Computed values

[HSE06 ΔSCF on r²SCAN+rVV10 geometries] aminated monoclinic HfO2(001), with 3.8 bridging NH2 and 3.8 bridging OH per nm², surface Hf atom (bonded to 5 O and N, and to N of the adsorbate; 1.2 Å below the adsorbate-free surface's top heavy atom) beside reacted Sn(NMe2)4 (turned into C8H25N4Sn (with H from the slab, on Hf and N)), coverage 0.95 per nm² (remark: its lab check passed, but had no case like this; the surface is metastable, as it has a lower form; its calibration, in a metal, may not carry over; other products may be lower; less sure for a transition metal in a compound): core-level Hf 4f7/2 binding energy (from the vacuum level of the adsorbate-free surface, calibrated to one measured line) = 20.76 eV